First-principles data

| compound | symmetry | system | theory | remark | result |
|---|---|---|---|---|---|
| clean (001) face of HfO2 in the monoclinic phase | - | O atom (bonded to C, and to 2 Hf of the surface) of intact adsorbed CO2, areal coverage of 0.95 per square nanometer | r2SCAN ΔSCF on r2SCAN+rVV10 geometries | not checked against measurements; the surface is metastable, as it has a lower form | ΔBE(O 1s) vs. O bonded to C in CO2(g) -2.97 eV; ΔBE_initial(O 1s) vs. O bonded to C in CO2(g) -0.28 eV; final-state relaxation contribution to the O 1s chemical shift from oxygen bonded to carbon in the free CO2 molecule -2.69 eV |
| bixbyite Y2O3 | - | aluminum–hydrogen complex (Al(Y)–H(i)), charge +2, spin 1/2, on the Y site with 6 O at a mean 2.28 Å, about C1 symmetry, nucleus: Y with 6 O at 2.19 to 2.41 Å, 2.32 Å from the atom with the most spin | HSE06 | the isotropic part lacks core polarization | A_iso(⁸⁹Y) 5.43 MHz; Y-89 axial HFCC b (A∥ = a_iso + 2b) 0.22 MHz |
| clean Ir(111) surface | - | Si atom (bonded to 2 C and 2 Cl) of intact adsorbed SiMe2Cl2, areal coverage of 0.98 per square nanometer | PBEsol ΔSCF on r2SCAN+rVV10 geometries | its lab check passed, but had no case like this; at best metastable, as a reacted form is lower | Si 2p3/2 binding energy (referenced to the Fermi level, calibrated to one measured line) 101.52 eV |
| interstitial H at the coincidence interface of Si-terminated NiSi2(111) with N-terminated TiN(111) | - | one solute atom per 0.88 nm², matched at 7:12 surface cells, rotated by 10.9°, TiN strained by -2.8% and -2.8% | RPBE | not checked against measurements; an idealized interface, with no sites tried inside the TiN | lowest segregation energy relative to an interstitial site in bulk NiSi2 (negative = favored) -1.62 eV |
| α-cristobalite SiO2(101) with 4.9 single silanols per nm² | - | band of the Si-O stretch of OH bonded to Si (mixed with the motion of the slab's own bonds; the higher in wavenumber of 2 such; 2 modes per cell) at the reacting site after the step O-SiMe3* + SiCl4 → O-SiCl3* + SiMe3Cl (earlier: SiMe3(NMe2) binds at O-H and loses NMe2 as HNMe2), 1.6 nm² cell | rev-vdW-DF2 | not checked against measurements; the product may have lower forms | infrared intensity per cell for polarization perpendicular to the surface 5.2 km/mol |
| bare Mo(110) | - | band of the rock of CH3 bonded to Al and Mo (the higher in wavenumber of 2 such; one mode per cell) at the reacting site after the step AlHMe2 → AlMe2* + H*, 1.1 nm² cell | rev-vdW-DF2 | not checked against measurements; the product may have lower forms | infrared intensity per cell for polarization perpendicular to the surface 6.9 km/mol |
| In at the Σ13 (31-40)[0001] symmetric tilt grain boundary in hcp Ru | - | one solute atom per 0.83 nm² | PBEsol | the same calculation in r2SCAN missed its lab check | impurity segregation energy from substitutional solution in bulk ruthenium, energetically most favourable site (negative if bound) -1.41 eV |
| m-ZrO2 | - | substitutional yttrium on the zirconium site, charge +1, spin 1, about C1 symmetry, nucleus: O with 2 Zr at 2.12 to 2.14 Å, 1 O at 2.26 Å and 1 Y at 2.26 Å, 2.65 Å from the atom with the most spin | HSE06 | a lower, rearranged state exists | ¹⁷O HFC principal value A_ii (lowest in magnitude) 3.18 MHz; oxygen-17 hyperfine interaction tensor eigenvalue with the middle absolute value 4.26 MHz; oxygen-17 hyperfine interaction tensor eigenvalue farthest from zero -107 MHz; core contribution to the ¹⁷O Fermi contact term 31.5 MHz |
| an extra F atom in amorphous TaN | - | mean over cells, without zero-point energy | RPBE on rescaled r2SCAN geometries | not checked against measurements; a most stable site has a host atom moved to another place, and a lower one may have been missed; an unconverged hop may be higher; leaves out a cell with no converged saddle; for H in metallic glasses such barriers are mostly above the measured ones; a learned potential made the glass | activation energy for diffusion Q_d 2.92 eV |
| bixbyite In2O3 | - | molybdenum–oxygen complex (Mo(In)–O(i)), charge state +1, at the In site coordinated by 6 O at 2.13–2.23 Å | r²SCAN | - | O Bader charge (one atom, 4.0 Å from the defect center) -1.28 e |
| bare β-Si3N4 (0001) surface | - | surface Si atom (bonded to 4 N; 0.6 Å below the adsorbate-free surface's top heavy atom) beside reacted NF3 (split into N (on N) and 3 × F (on Si)), areal coverage of 0.67 per square nanometer | r2SCAN on r2SCAN+rVV10 geometries | the surface is metastable, as it has a lower form; other products may be lower | Q_Bader of Si (ground state) 2.95 e; net Bader charge of the core-ionized silicon atom, core-hole charge included 2.61 e |
| one Pd atom replacing one Si atom 1.9 Å under the Si-terminated (011) face of PtSi | - | crystal axes b, a, c in order of increasing length | RPBE on rescaled rev-vdW-DF2 geometries | the same calculation in rev-vdW-DF2 missed its lab check on pure metals | energy to replace one silicon atom with palladium using the elemental solids as reservoirs 1.02 eV; E_seg (vs. equivalent site 5.1 Å deep, negative when this site is preferred) 0.12 eV |
| titanium at the Σ7 (111) twist grain boundary in fcc Cu | - | number of solute atoms per unit GB area = 0.86 nm⁻² | RPBE | the same calculation in r2SCAN missed its lab check | most negative segregation energy among the sites, from the most stable site in bulk Cu (negative = attractive) -0.17 eV |
| clean W(110) surface | - | surface W atom (bonded to 10 W, and to O of the adsorbate; 0.1 Å above the adsorbate-free surface's top heavy atom) beside intact adsorbed AlMe2(OiPr), areal coverage of 0.88 per square nanometer | PBEsol ΔSCF on r2SCAN+rVV10 geometries | its lab check passed, but had no case like this; at best metastable, as a reacted form is lower | W 4f7/2 binding energy (referenced to the Fermi level, calibrated to one measured line) 31.52 eV; W 4f7/2 BE shift from the substrate signal 0.13 eV |
| interstitial H in a stack of monoclinic HfO2(010) sandwiched between Mo(110) electrodes | - | at a distance of 3.5 Å from the surface atomic plane of the electrode at interface 1, within monoclinic HfO2, areal concentration 9.4×10¹³ cm⁻² | HSE06 | one site in one model; the defect moves or rebonds away from this site; only one void was searched; not checked against measurements | formation energy with the electron reservoir at the electrode Fermi level and H2 molecules as the atomic reservoir 0.41 eV |
| a-InGaO (In:Ga = 2:1) | - | In atom (bonded to 5 O; to 6 O without the defect; 3.67 Å from the defect) at an O vacancy holding one H (charge -1; as H on metal; the missing O was bonded to 2 In and 2 Ga; nearest metals In at 1.9 Å, Ga at 2.1 Å, In at 2.2 Å, Ga at 2.3 Å and Ga at 3.4 Å) | r²SCAN | not checked against measurements; a learned potential made the glass; it may ionize in a larger cell; metals trap two of the electrons, and in HSE06 such forms are almost never as stable as charge +1; includes a lasting rearrangement of the glass; without the cell's charged background, about 0.2 eV higher per unit of positive charge; with the core hole its sign may differ | In 1s binding energy shift in the initial-state approximation, relative to the In mean in the pristine film 0.44 eV; initial-state indium 1s core-electron binding energy minus that of the same atom without the defect -0.11 eV |
| a-GaZnO (Ga:Zn = 1:1) | - | O atom (neighbours Ga at 1.87 Å (which has 3 O), Zn at 1.91 Å (4 O), Zn at 1.96 Å (4 O); 2.74 Å from the defect) at an O vacancy holding one H (charge -1; as H on metal; the missing O was bonded to 2 Ga and 1 Zn; nearest metals Zn at 1.7 Å, Ga at 1.7 Å, Ga at 2.1 Å, Zn at 3.4 Å and Ga at 3.5 Å) | r²SCAN | not checked against measurements; a learned potential made the glass; metals trap two of the electrons; without the cell's charged background, about 0.2 eV higher per unit of positive charge; with the core hole its sign may differ | O 1s binding energy shift in the initial-state approximation, relative to the O mean in the pristine film -0.64 eV; initial-state oxygen 1s core-electron binding energy minus that of the same atom without the defect -0.36 eV |
| reaction ScCp2Cl* → ScCpCl* + (Cp)* on Al/Sc-terminated Al3Sc(111) precovered with 15.3 Al per nm² | - | slab area 2.03 × 10⁻¹⁴ cm² per cell | RPBE//rev-vdW-DF2 | the surface itself rearranges; the layer rearranges into a higher form than its reference, and a lower one may exist; only an estimate, as no saddle converged; it binds differently on the clean surface; DFT didn't follow the whole path; the clean surface's value is doubtful | TS energy shift, covered minus clean surface, gas-referenced 0.37 eV |
| a-InGaZnO (In:Ga:Zn = 1:1:2) | - | Zn atom (bonded to 3 O; to 4 O without the defect; 2.25 Å from the defect) at an O vacancy with one H 3.7 Å away (charge -1; as H on metal; the missing O was bonded to 2 Ga and 1 Zn; the metals nearest to the vacant site are Zn at 1.4 Å, In at 1.9 Å, Zn at 2.3 Å, Ga at 3.0 Å and Zn at 3.3 Å) | r²SCAN | such values missed their lab check; a learned potential made the glass; metals trap two of the electrons, and in HSE06 such forms are almost never as stable as charge +1 | ⁶⁷Zn quadrupolar coupling constant C_Q 46.3 MHz; η (EFG) 0.24 |
| a-InGaZnO (In:Ga:Zn = 2:1:1) | - | O atom (bonded to 2 In, 1 Ga and 1 Zn; 3.03 Å from the defect) at an O vacancy holding two H (charge +2; as one H on metal and a hydroxyl; the missing O was bonded to 1 In, 2 Ga and 1 Zn; nearest metals Ga at 1.7 Å, Zn at 2.0 Å, In at 2.2 Å, Ga at 2.9 Å and In at 3.8 Å) | r²SCAN | such values missed their lab check; a learned potential made the glass; the sign means little, as η is near 1 | NQCC C_Q for ¹⁷O -2.13 MHz; η (EFG) 0.90 |
| reaction Ni(tmeda)Cl2* → NiCl2* + tmeda* on Ni/Si-terminated NiSi(111) precovered with 5.2 CH3 per nm² | - | 1.54 nm² cell, tmeda: tetramethylethylenediamine | optB88-vdW//rev-vdW-DF2 | the same calculation in rev-vdW-DF2 missed its lab check on clean surfaces' barriers; DFT didn't follow the whole path | transition-state energy relative to the adsorbed reactant 0.92 eV; E_TS relative to the gas-phase reactant 0.10 eV |
| Na at the coincidence interface of Cu(111) with N-terminated TiN(111) | - | one solute atom per 0.66 nm², matched at 4:3 surface cells, rotated by 30°, TiN strained by -2.4% and -2.4% | r²SCAN | not checked against measurements; an idealized interface, with no sites tried inside the TiN; the two sides sheared, so it depends on the coverage | E_seg^FS, solute from a bulk substitutional site in Cu to the Cu fracture surface (negative = binding) -2.59 eV |
| alpha-GaN | - | boron–cadmium complex (B(Ga)–Cd(Ga)), charge -1, atom: B with 4 N at 1.57 to 1.71 Å, part of the defect | r2SCAN ΔSCF | such values missed their lab check, which had only other elements | B 1s core-level shift with respect to B_Ga in the 0 charge state -0.54 eV; B 1s initial-state CLS vs. B_Ga (q = 0) -0.56 eV; final-state screening term in ΔE_B(B 1s) relative to B_Ga(q = 0) 0.02 eV |
| zinc-blende InP | No. 216 | indium antisite on the phosphorus site, charge +1, spin 3/2, about Td symmetry, nucleus: In with 3 P at 2.54 Å and 1 In at 2.84 Å, 2.84 Å from the atom with the most spin, mean of 4 alike | DD-PBE0 on HSE06 geometries | - | atomic spin population (Voronoi partitioning) 0.209 electrons |